Calculated properties

## InAl3P2Sb2 (No. 8)
PET-OMat-S (machine-learned potential) results
E_form: -0.3 eV per atom

## SnSiC (No. 164)
r2SCAN results
remark: without LO-TO splitting
top zone-centre optical mode: 808 cm-1

## BaSrAl4 (Imm2)
r2SCAN results
remark: doubtful
electron-phonon mass enhancement parameter λ: 0.125
electron mean free path at room temperature: 23.00 nm

## ScGaN2 (No. 156)
PBEsol results
mean atomic volume: 13 Å^3/atom

## AgTaCl6 (No. 148)
BEEF-vdW results
effective mass of electrons: 1.30 m0

## CsCl-type CaPd (No. 221)
TPSS results
mean atomic volume: 22 Å^3/atom

## ZrTiN2O (No. 12)
r2SCAN+rVV10 results
E_form: -2.3 eV per atom

## HfNb2TaC4 (No. 47), on the lattice of TiNb2TaC4
r2SCAN results
electron-phonon mass enhancement parameter λ: 0.736
electron mean free path at room temperature: 4.798 nm

## SrZnOS (No. 186)
PBEsol results
Debye characteristic temperature from elastic data: 336.7 K

## TiNi2Si2 (No. 127), on the lattice of MoNi2Si2
HSE06 results
remark: doubtful
maximum local spin moment: 0.239 μB

## Sn3S5Se (No. 157)
r2SCAN+D3(BJ) results
unit-cell edge length a: 6.384 Å
c: 6.016 Å
ρ_calc: 4.655 g/cc
mean distance to the closest neighbouring atom: 2.578 Å
shortest Sn–X distance (X in the first shell): 2.564 Å
maximum first-shell Sn–neighbour separation r_max: 2.681 Å

## Ti2MoCu (No. 123), on the lattice of Ti2MoAl
r2SCAN results
intrinsic resistivity at 300 K: 38 μΩ·cm

## CsSn2F5 (No. 139)
r2SCAN results
ρ_calc: 5.140 g/cc
mean distance to the closest neighbouring atom: 2.377 Å
unit-cell edge length a: 4.564 Å
c: 14.43 Å
avg. NN distance at the Sn site (5 neighbors): 2.307 Å

## Pt2CoIn (P4/mmm)
MS1 results
E_form: -0.4 eV per atom

## Si2STe3 (No. 8)
GW (G₀W₀@r2SCAN) results
theoretical bandgap energy: 1.9 eV

## Cu2Al3 (No. 164), +2% uniaxial strain along [11-20], other dimensions held
EAM (force field) results
energy relative to the unstrained structure: 6.531 meV atom⁻¹
uniaxial tensile stress (negative in compression): 7.538 GPa